PBEsol predicts that the zinc-blende Si0.5Ge0.5(110) surface (5.9 Å film, hydrogen-capped) has a γ (relative to bulk and molecular H2) of 0.259 J/m². PBEsol gives the 4H-SiC(10-10) surface (8.0 Å film, hydrogen-capped) a γ (relative to bulk and molecular H2) of -0.018 J/m². PBE gives the (0001) surface of 4H-Ge (P63/mmc) (20.0 Å film, hydrogen-capped) a γ (relative to bulk and molecular H2) of 0.281 J/m².